r2SCAN+rVV10 gives S on Te's site in BiSbTe3 (P2/m) (an ordered alloy, on the 2n site with 1 Sb + 2 Bi neighbours at a mean 3.04 Å) a nearest-neighbour S–Sb distance, charge state 0 of 2.62 Å and an off-centre displacement of the S atom at charge 0 of 0.45 Å.